Calculated properties

- PbCdSSe (P3m1, trigonal): PET-MAD-S 1.6 (machine-learned potential) lowest zone-center optical phonon frequency (negative if imaginary) 41.90 1/cm
- BiSb3Se2Te4 (Cm, monoclinic), 2D sheet, 2L: LDA IP 5.09 eV